cubic HfPdNiGa (#216)
functional: MS2
density of states N(E) averaged over approximately E_F ± 0.4 eV: 0.588 states/eV per atom

monoclinic AgAuAl2 (#6), superlattice, 3/3 stacking
functional: r2SCAN-L
remark: doubtful: it includes the strain energy of another functional's geometry
enthalpy of formation: -0.15 eV/atom

orthorhombic Sr4SeSTe2 (#25)
functional: PET-OMat-S (machine-learned potential)
arithmetic mean of the Voigt and Reuss shear moduli: 23.76 GPa
modulus of elasticity (Hill average): 58.61 GPa
highest zone-center phonon frequency of the computed cell: 188.1 cm^-1
polycrystalline Poisson's ratio ν (Hill average): 0.233
polycrystalline longitudinal sound velocity: 3.936 km/s
polycrystalline transverse sound velocity: 2.322 km/s

Nb3Ta2Mo2 (R-3m)
functional: DFT (r2SCAN)
theoretical electronic band gap: 0.00 eV

tetragonal Zr4CoRh (#123), superlattice, 1/1 stacking
functional: DFT (PBEsol)
density of states N(E) averaged over approximately E_F ± 0.4 eV: 0.965 states/eV per atom
degree of spin polarisation around E_F: -4.65 %
highest spin magnetic moment among all atomic sites: 0.462 Bohr magnetons

tetragonal LaPdGaN (#129)
functional: PET-OMat-S (machine-learned potential)
enthalpy of formation: -0.98 eV/atom

tetragonal La2AgAuIn6 (#99), superlattice, 1/1 stacking
functional: hybrid DFT (HSE06)
enthalpy of formation: -0.53 eV/atom

rhombohedral Ti2GaZn3 (#166)
functional: DFT (PBEsol)
cell volume per atom: 14.5 Å³ per atom

TiTaRe2Mo2 (Pm), 2 + 2 superlattice
functional: DFT (r2SCAN)
enthalpy of formation: -0.09 eV/atom

tetragonal Ti2Cd (#139)
functional: DFT-LDA
density of states N(E) averaged over approximately E_F ± 0.4 eV: 0.799 states/eV per atom

LaYZn2As2O2 (P4mm), 1 + 1 superlattice
functional: SevenNet-l3i5 (machine-learned potential)
cell volume per atom: 18.6 Å³ per atom

monoclinic BaSrSe4Te2 (#4), superlattice, 2/2 stacking
functional: WC
remark: doubtful: it includes the strain energy of another functional's geometry
enthalpy of formation: -1.04 eV/atom

trigonal CdHgC2N4 (#164), superlattice, 3/3 stacking
functional: hybrid DFT (HSE06)
mass density: 5.943 g cm⁻³
average nearest-neighbour interatomic distance: 1.520 Å
unit cell dimension a: 3.622 Å
lattice constant c: 29.00 Å
average bond length from Cd to its 6 closest atoms: 2.396 Å
average bond length from Hg to its 6 closest atoms: 2.418 Å

Zr4C3S (Cmmm)
functional: SevenNet-0 (machine-learned potential)
Debye temperature (elastic): 598.4 K

trigonal GdLuO3 (#164), superlattice, 2/2 stacking
functional: MACE-MPA-0 (machine-learned potential)
C44: 75.49 GPa
polycrystalline Poisson's ratio ν (Hill average): 0.380
polycrystalline longitudinal sound velocity: 4.737 km/s
polycrystalline transverse sound velocity: 2.082 km/s
Debye temperature (elastic): 293.6 K

tetragonal V2CrAl (#131)
functional: PET-OMat-S (machine-learned potential)
cell volume per atom: 13.3 Å³ per atom